First-principles data

tetragonal Pb4CaTe4Se in I4/m by SG4 (remark: doubtful: it includes the strain energy of another functional's geometry) => alloy formation enthalpy from the I4/m parent compounds CaPb4Te5 and CaPb4Se5 8.904 meV per atom